| crystal | space group | theory | result |
|---|---|---|---|
| BaAg2 | P6/mmm | r2SCAN meta-GGA | mean net atomic charge of Ba from Bader analysis 1.27 e; mean net atomic charge of Ag from Bader analysis -0.64 e |
| CsHgN | C2/m | r²SCAN+rVV10 | mean net atomic charge of Cs from Bader analysis 0.73 e; mean net atomic charge of Hg from Bader analysis -0.38 e; mean net atomic charge of N from Bader analysis -0.36 e |
| Mg3In2Al | Cmmm | r2SCAN meta-GGA | mean net atomic charge of Mg from Bader analysis 1.45 e; mean net atomic charge of In from Bader analysis -1.58 e; mean net atomic charge of Al from Bader analysis -1.19 e |
| C9H24Ga2N2 | P2/c | r²SCAN+rVV10 | mean net atomic charge of N from Bader analysis -1.12 e; mean net atomic charge of H from Bader analysis 0.01 e; mean net atomic charge of Ga from Bader analysis 1.34 e; mean net atomic charge of C from Bader analysis -0.08 e |
| Ag3Ni3TeO8 | C2/m | r²SCAN+U | mean net atomic charge of Ag from Bader analysis 0.60 e; mean net atomic charge of Ni from Bader analysis 1.36 e; mean net atomic charge of Te from Bader analysis 3.34 e; mean net atomic charge of O from Bader analysis -1.15 e |
| SnZn2PdSr | No. 44 | r2SCAN meta-GGA | mean net atomic charge of Sr from Bader analysis 1.42 e; mean net atomic charge of Pd from Bader analysis -0.80 e; mean net atomic charge of Zn from Bader analysis -0.14 e; mean net atomic charge of Sn from Bader analysis -0.34 e |
| Cu3RhZr4 | No. 166 | r2SCAN meta-GGA | mean net atomic charge of Zr from Bader analysis 1.36 e; mean net atomic charge of Rh from Bader analysis -2.02 e; mean net atomic charge of Cu from Bader analysis -1.14 e |
| BiAg2Cl6 | No. 136 | r²SCAN+rVV10 | mean net atomic charge of Ag from Bader analysis 0.78 e; mean net atomic charge of Bi from Bader analysis 1.75 e; mean net atomic charge of Cl from Bader analysis -0.55 e |
| La2Mg16Zn | R3m | r2SCAN meta-GGA | mean net atomic charge of La from Bader analysis 1.14 e; mean net atomic charge of Zn from Bader analysis -1.76 e |
| CsTaBr6 | F-43m | r²SCAN+rVV10 | mean net atomic charge of Cs from Bader analysis 0.86 e; mean net atomic charge of Ta from Bader analysis 2.33 e; mean net atomic charge of Br from Bader analysis -0.53 e |
| half-Heusler BiNiY | - | r2SCAN meta-GGA | mean net atomic charge of Y from Bader analysis 1.61 e; mean net atomic charge of Ni from Bader analysis -0.82 e; mean net atomic charge of Bi from Bader analysis -0.80 e |
| Pd2Au8Sn | C2/m | r2SCAN meta-GGA | mean net atomic charge of Pd from Bader analysis 0.07 e; mean net atomic charge of Au from Bader analysis -0.13 e; mean net atomic charge of Sn from Bader analysis 0.92 e |
| BiRbCsF6 | No. 163 | r2SCAN meta-GGA | mean net atomic charge of Cs from Bader analysis 0.95 e; mean net atomic charge of Rb from Bader analysis 0.92 e; mean net atomic charge of Bi from Bader analysis 2.53 e; mean net atomic charge of F from Bader analysis -0.73 e |
| CrYbF5 | No. 15 | r²SCAN+U | mean net atomic charge of Yb from Bader analysis 2.03 e; mean net atomic charge of Cr from Bader analysis 1.89 e; mean net atomic charge of F from Bader analysis -0.78 e |
| NiSrGe | No. 198 | r2SCAN meta-GGA | mean net atomic charge of Sr from Bader analysis 1.34 e; mean net atomic charge of Ni from Bader analysis -0.65 e; mean net atomic charge of Ge from Bader analysis -0.69 e |
| Sn2Pd3Sc | No. 65 | r2SCAN meta-GGA | mean net atomic charge of Sc from Bader analysis 1.64 e; mean net atomic charge of Pd from Bader analysis -0.77 e; mean net atomic charge of Sn from Bader analysis 0.33 e |
| Pr3Sb5O12 | No. 217 | r2SCAN meta-GGA | mean net atomic charge of Pr from Bader analysis 2.27 e; mean net atomic charge of Sb from Bader analysis 1.89 e; mean net atomic charge of O from Bader analysis -1.35 e |
| AuRu2Y5 | No. 140 | r2SCAN meta-GGA | mean net atomic charge of Y from Bader analysis 1.40 e; mean net atomic charge of Ru from Bader analysis -2.31 e; mean net atomic charge of Au from Bader analysis -2.40 e |
| AlCuNiHf | No. 216 | r2SCAN meta-GGA | mean net atomic charge of Hf from Bader analysis 1.51 e; mean net atomic charge of Ni from Bader analysis -1.52 e; mean net atomic charge of Cu from Bader analysis -1.10 e; mean net atomic charge of Al from Bader analysis 1.12 e |
| Au6Sr2GeSi | No. 59 | r2SCAN meta-GGA | mean net atomic charge of Sr from Bader analysis 1.50 e; mean net atomic charge of Au from Bader analysis -0.73 e; mean net atomic charge of Ge from Bader analysis 0.33 e; mean net atomic charge of Si from Bader analysis 1.05 e |
| V2PdN | Pmmn | r2SCAN meta-GGA | mean net atomic charge of V from Bader analysis 1.25 e; mean net atomic charge of Pd from Bader analysis -0.74 e; mean net atomic charge of N from Bader analysis -1.75 e |
| Sc6PdIn5 | Cmmm | r2SCAN meta-GGA | mean net atomic charge of Sc from Bader analysis 1.34 e; mean net atomic charge of Pd from Bader analysis -1.66 e; mean net atomic charge of In from Bader analysis -1.28 e |
| Mg2Ca10Sr | No. 69 | r2SCAN meta-GGA | mean net atomic charge of Sr from Bader analysis 1.19 e; mean net atomic charge of Mg from Bader analysis -2.05 e |
| Pd2PaKSb2 | No. 164 | r²SCAN+rVV10 | mean net atomic charge of K from Bader analysis 0.77 e; mean net atomic charge of Pa from Bader analysis 1.80 e; mean net atomic charge of Pd from Bader analysis -0.77 e; mean net atomic charge of Sb from Bader analysis -0.51 e |